Simulation summary

Ag2ScInO4 (P-3m1, #164), substitutional nitrogen on the oxygen site, Wyckoff position 2d (1/3, 2/3, 0.41) by r2SCAN with HSE06 band edges (remark: further charges may be stable) → number of unpaired electrons in the 0 charge state 1, number of unpaired electrons in the -1 charge state 0.00
Mg3(BO3)2 (trimagnesium diborate) (Pnnm, #58), oxygen vacancy, Wyck. 8h, x/a = 0.2, y/b = 0.7, z/c = 0.36 by r2SCAN with HSE06 band edges → number of unpaired electrons in the +2 charge state 0.00, number of unpaired electrons in the 0 charge state 0.00, number of unpaired electrons in the -1 charge state 1, number of unpaired electrons in the -2 charge state 0.00
KNaS (Pnma, #62), sodium vacancy by r2SCAN with HSE06 band edges (remark: further charges may be stable) → number of unpaired electrons in the 0 charge state 1, number of unpaired electrons in the -1 charge state 0.00
Cd5SeS4 (R3m, #160), selenium-on-cadmium antisite, 3a site at (0, 0, 0.8) by r2SCAN+rVV10 with HSE06 band edges (remark: further charges may be stable) → number of unpaired electrons in the +1 charge state 1, number of unpaired electrons in the 0 charge state 0.00, number of unpaired electrons in the -1 charge state 1, number of unpaired electrons in the -2 charge state 0.00
BeSnAsP (I2_12_12_1, #24), arsenic vacancy by r2SCAN with HSE06 band edges → number of unpaired electrons in the +1 charge state 0.00, number of unpaired electrons in the 0 charge state 1, number of unpaired electrons in the -1 charge state 0.00
Nb3Sb2Te5 (I-43m, #217), substitutional oxygen on the tellurium site, crystallographic site 12d, x/a = 0.25, y/b = 0.5, z/c = 0 by r2SCAN with HSE06 band edges → number of unpaired electrons in the +1 charge state 1, number of unpaired electrons in the 0 charge state 0.00, number of unpaired electrons in the -1 charge state 1, number of unpaired electrons in the -2 charge state 0.00
cristobalite-like boron orthophosphate, boron vacancy by r2SCAN with HSE06 band edges (remark: further charges may be stable) → number of unpaired electrons in the -1 charge state 2, number of unpaired electrons in the -2 charge state 1, number of unpaired electrons in the -3 charge state 0.00
MgCuAs (P4/nmm), Ni on Mg's site by r2SCAN with HSE06 band edges → number of unpaired electrons in the 0 charge state 2, number of unpaired electrons in the -1 charge state 1, number of unpaired electrons in the -2 charge state 0.00
AgGaGeS4 (silver gallium germanium sulfide) (I-4, #82), silver-on-gallium antisite by r2SCAN with HSE06 band edges (remark: further charges may be stable) → number of unpaired electrons in the +2 charge state 0.00, number of unpaired electrons in the 0 charge state 2, number of unpaired electrons in the -1 charge state 1, number of unpaired electrons in the -2 charge state 0.00
Y3InO6 (R-3, #148), oxygen vacancy, 18f (0.03, 0.21, 0.4) by r2SCAN with HSE06 band edges (remark: further charges may be stable) → number of unpaired electrons in the +2 charge state 0.00, number of unpaired electrons in the +1 charge state 1, number of unpaired electrons in the 0 charge state 0.00
KAgO (I4/mmm, #139), oxygen vacancy by r2SCAN with HSE06 band edges (remark: further charges may be stable) → number of unpaired electrons in the +1 charge state 1, number of unpaired electrons in the 0 charge state 0.00
PdF4 (palladium(IV) fluoride) (Fdd2, #43), substitutional oxygen on the fluorine site, crystallographic site 16b, atomic coordinates (0.11, 0.09, 0.26) by r2SCAN with HSE06 band edges → number of unpaired electrons in the +1 charge state 0.00, number of unpaired electrons in the 0 charge state 1, number of unpaired electrons in the -1 charge state 0.00
GaAl3N4 (Pmn21), O on N's site, site 4b at 0.24 0.66 0.38 by r2SCAN with HSE06 band edges → number of unpaired electrons in the +1 charge state 0.00, number of unpaired electrons in the 0 charge state 1, number of unpaired electrons in the -1 charge state 0.00
Ca2PtSnO6 (P2_1/c, #14), hydrogen interstitial defect by r2SCAN with HSE06 band edges → number of unpaired electrons in the +1 charge state 0.00, number of unpaired electrons in the 0 charge state 1, number of unpaired electrons in the -1 charge state 0.00
SrS3 (strontium trisulfide) (P-42_1m, #113), substitutional chlorine on the sulfur site, atomic position 4e: 0.18, 0.68, 0.47 by r2SCAN with HSE06 band edges → number of unpaired electrons in the +1 charge state 0.00, number of unpaired electrons in the 0 charge state 1, number of unpaired electrons in the -1 charge state 0.00
La3SbO3 (C2/m, #12), substitutional tellurium on the antimony site by r2SCAN with HSE06 band edges → number of unpaired electrons in the +1 charge state 0.00, number of unpaired electrons in the 0 charge state 1, number of unpaired electrons in the -1 charge state 0.00
Ca3AsCl3 (Pm-3m, #221), chlorine vacancy by r2SCAN+rVV10 with HSE06 band edges → number of unpaired electrons in the +1 charge state 0.00, number of unpaired electrons in the 0 charge state 1
W2O3(PO4)2 (Pnma, #62), substitutional tantalum on the tungsten site, 4c site (0.2, 0.25, 0.6) by r2SCAN with HSE06 band edges → number of unpaired electrons in the +2 charge state 1, number of unpaired electrons in the +1 charge state 0.00, number of unpaired electrons in the 0 charge state 1, number of unpaired electrons in the -1 charge state 0.00
Cu2MgSiTe4 (I-42m, #121), silicon-on-magnesium antisite by r2SCAN+rVV10 with HSE06 band edges (remark: further charges may be stable) → number of unpaired electrons in the +2 charge state 0.00, number of unpaired electrons in the +1 charge state 1, number of unpaired electrons in the 0 charge state 0.00, number of unpaired electrons in the -1 charge state 1, number of unpaired electrons in the -2 charge state 0.00
Ca3(PO4)2 (tricalcium orthophosphate) (R-3m, #166), oxygen self-interstitial by r2SCAN with HSE06 band edges (remark: further charges may be stable) → number of unpaired electrons in the +1 charge state 1, number of unpaired electrons in the 0 charge state 0.00, number of unpaired electrons in the -2 charge state 0.00
antiperovskite Ca3SnO, tin-on-oxygen antisite by r2SCAN with HSE06 band edges → number of unpaired electrons in the +1 charge state 1
Li3AlN2 (Ia-3), interstitial N by r2SCAN with HSE06 band edges → number of unpaired electrons in the +2 charge state 1, number of unpaired electrons in the 0 charge state 1, number of unpaired electrons in the -1 charge state 0.00
MgCd4Se5 (I-4, #82), substitutional lithium on the magnesium site by r2SCAN+rVV10 with HSE06 band edges → number of unpaired electrons in the +1 charge state 0.00, number of unpaired electrons in the 0 charge state 1, number of unpaired electrons in the -1 charge state 0.00
alpha-strontium carbodiimide, strontium self-interstitial by r2SCAN with HSE06 band edges (remark: further charges may be stable) → number of unpaired electrons in the +2 charge state 0.00, number of unpaired electrons in the +1 charge state 1, number of unpaired electrons in the 0 charge state 0.00
La2MoO6 (I4_1/acd, #142), molybdenum-on-lanthanum antisite by r2SCAN with HSE06 band edges → number of unpaired electrons in the +3 charge state 0.00, number of unpaired electrons in the +2 charge state 1, number of unpaired electrons in the 0 charge state 1
β-indium(II) selenide, selenium vacancy by r2SCAN+rVV10 with HSE06 band edges → number of unpaired electrons in the 0 charge state 0.00, number of unpaired electrons in the -1 charge state 1
GaPoBr (P2_1/c, #14), substitutional magnesium on the gallium site by r2SCAN+rVV10 with HSE06 band edges (remark: further charges may be stable) → number of unpaired electrons in the 0 charge state 1, number of unpaired electrons in the -1 charge state 0.00
orthorhombic vanadia (Pmmn, #59), substitutional carbon on the oxygen site, 2a site at (0.25, 0.25, 1.01) by r2SCAN+rVV10 with HSE06 band edges (remark: further charges may be stable) → number of unpaired electrons in the +4 charge state 0.00, number of unpaired electrons in the +3 charge state 1
BeGeAs2 (I-42d), Ni on Ge's site by r2SCAN with HSE06 band edges → number of unpaired electrons in the 0 charge state 2, number of unpaired electrons in the -1 charge state 3, number of unpaired electrons in the -2 charge state 2
monoclinic dibarium titanate, barium vacancy, atomic position 4e: 0.31, 0.16, 0.07 by r2SCAN with HSE06 band edges (remark: further charges may be stable) → number of unpaired electrons in the 0 charge state 0.00, number of unpaired electrons in the -1 charge state 1, number of unpaired electrons in the -2 charge state 0.00
Zn2SnSe4 (I-4), Se on Sn's site by r2SCAN+rVV10 with HSE06 band edges → number of unpaired electrons in the +1 charge state 1, number of unpaired electrons in the 0 charge state 0.00, number of unpaired electrons in the -1 charge state 1
beta-calcium orthosilicate (P2_1/c, #14), silicon vacancy by r2SCAN with HSE06 band edges (remark: further charges may be stable) → number of unpaired electrons in the +2 charge state 0.00, number of unpaired electrons in the +1 charge state 1, number of unpaired electrons in the 0 charge state 0.00, number of unpaired electrons in the -2 charge state 0.00, number of unpaired electrons in the -3 charge state 1, number of unpaired electrons in the -4 charge state 0.00